Calculated properties

rock-salt TiN in Fm-3m, (100) surface
functional: PET-MAD
non-dissociative H₂O adsorption energy for structures optimised and evaluated with a machine-learning interatomic potential: -0.59 eV